Simulation summary

EtCOOH adsorbed on α-cristobalite SiO2(101) with 2.4 OSiMe3 and 2.4 OH per nm², coverage 0.61 per nm², intact / ωB97M-V//r²SCAN+rVV10 (remark: not checked against measurements; distant slab atoms move, so it may depend on the cell's size; one of several forms of this termination; at best metastable, as a reacted form is lower in r2SCAN+rVV10) / Ead (negative values indicate attraction to the surface): -0.88 eV
PH₃ on Cl-terminated Si(111), all top-layer Si dangling bonds capped by Cl, coverage 0.87 per nm², intact / ωB97M-V//r²SCAN+rVV10 (remark: not checked against measurements) / Ead (negative values indicate attraction to the surface): -0.16 eV
GeH₄ on a clean germanium (100) surface, p(2×2) reconstruction with asymmetric (buckled) dimers, coverage 0.78 per nm², intact / RPBE-D3//r²SCAN+rVV10 (remark: the same calculation in r2SCAN+rVV10 missed its lab check; at best metastable, as a reacted form is lower in r2SCAN+rVV10) / Ead (negative values indicate attraction to the surface): -0.21 eV
CH₃C(CH₂)OH on Ir(111) / optB88-vdW//rev-vdW-DF2 (remark: the same calculation in rev-vdW-DF2 missed its lab check) / adsorption energy, with more negative values meaning stronger binding: -1.53 eV / E_f [CH₄(g)/H₂O(g)/H₂(g) reference]: 1.78 eV
SiF₄/NH-terminated TiN(111), NH filling the next N layer, coverage 1.08 per nm², intact / r²SCAN+rVV10 (remark: not checked against measurements; an idealized termination) / Ead (negative values indicate attraction to the surface): -0.26 eV
atomic F on AlN(0001) with OH on 75% and H₂O on 25% of the top Al atoms, coverage 1.00 per nm² / rev-vdW-DF2//r²SCAN+rVV10 (remark: not checked against measurements; the slab has an unscreened polarization field; the surface is metastable, as it has a lower form; a bond of the surface opens) / Ead (negative values indicate attraction to the surface): -2.21 eV / E_ads (vs. ½ F₂): -1.03 eV
iPrOH adsorbed on amorphous Al2O3 with 7.2 F per nm², coverage 0.90 per nm², intact / rev-vdW-DF2//r²SCAN+rVV10 (remark: not checked against measurements; one small patch, and a learned potential made the glass; the surface is metastable, as it has a lower form) / Ead (negative values indicate attraction to the surface): -1.62 eV
Cl2 adsorbed on fluorinated β-Ga2O3(010), with 2.9 terminal F and 8.7 bridging F per nm², coverage 0.73 per nm², intact / HSE06-D3//r²SCAN+rVV10 (remark: not checked against measurements; the surface is metastable, as it has a lower form) / Ead (negative values indicate attraction to the surface): -0.53 eV
NH₂ on fluorinated anatase-phase TiO₂(101) with terminal and bridging F densities of 5.2 and 5.2 nm⁻², coverage 0.86 per nm², intact / r²SCAN+rVV10 (remark: not checked against measurements) / Ead (negative values indicate attraction to the surface): -0.54 eV
acetylacetone (enol) adsorbed on amorphous Si3N4 with 4.3 NH2 and 4.3 NH per nm², coverage 0.86 per nm², intact / rev-vdW-DF2//r²SCAN+rVV10 (remark: not checked against measurements; one small patch, and a learned potential made the glass; the surface is metastable, as it has a lower form) / Ead (negative values indicate attraction to the surface): -0.63 eV
adsorbed HCl on NiSi(111) (mixed Ni/Si termination, 2.6 Si/nm² preadsorbed), 1.16 nm² cell / optB88-vdW//rev-vdW-DF2 (remark: the same calculation in rev-vdW-DF2 missed its lab check on clean surfaces) / adsorption energy, with more negative values meaning stronger binding: -0.29 eV / E_ads − E_ads(clean surface), positive if weaker: 0.02 eV
TiCl4 adsorbed on aminated monoclinic HfO2(001), with 3.8 bridging NH2 and 3.8 bridging OH per nm², coverage 0.95 per nm², intact / HSE06-D3//r²SCAN+rVV10 (remark: not checked against measurements; the surface is metastable, as it has a lower form) / Ead (negative values indicate attraction to the surface): -2.19 eV